Simulation summary

According to ωB97M-V/SMD//B3LYP-D4, Si-N bond breaking by H2O (H₃PO₄-assisted, aqueous, Si3N4 cluster model Si(NHSiH₃)₂F-NHSiH₃) (3 further explicit waters, etchant at 1 mol/L, associative path) (remark: this method missed its lab check) has a relative electronic energy of TS2 (H transfer, separated reactants as zero) of -33.2 kJ mol⁻¹ and a ΔE_el of the H-transfer transition state TS3 vs. separated reactants of -32.6 kJ mol⁻¹.
At the ωB97M-V/SMD//B3LYP-D4 level, the wet-etch step in which aqueous NH₂O⁻ cleaves the Ge-H bond of the Ge cluster model GeH₂(GeH₃)-H (3 further explicit waters, etchant at 1 mol/L, associative path) (remark: this method missed its lab check; no saddle was found, so a constrained structure stands in for it) shows an electronic energy change from the isolated reactants to transition state 2 (Ge-H bond dissociation) of 71.1 kJ mol⁻¹.
According to ωB97M-V/SMD//B3LYP-D4, Al-N bond breaking by H₃PO₄(aq) in AlN modeled as an Al(OH)F(H₂O)-NHAl(OH)₂(H₂O) cluster (3 further explicit waters, etchant at 1 mol/L, a path on which the metal first binds the new group) (remark: this method missed its lab check; no saddle was found, so a constrained structure stands in for it; includes the metal's uptake of water; the metal may hold too few waters; forms with a further bridge, which can be much lower, were left out) has an electronic energy change from the isolated reactants to transition state 2 (Al-N bond dissociation) of -75.9 kJ mol⁻¹.
At the ωB97M-V/SMD//B3LYP-D4 level, the aqueous oxidation of the Si-H bond of Si(OSiH3)(SiH3)2-H (a cluster model of silicon's native oxide) by H2O2 with NH3 (3 further explicit waters, etchant at 1 mol/L, its parts already together, multistep oxidation) (remark: this method missed its lab check; probably too high, as this functional overestimates saddles with a long O-O bond) shows a ΔE_TS2 vs. isolated reactants, H-O formation + Si-H scission + O-O scission + H transfer of 21.0 kJ mol⁻¹.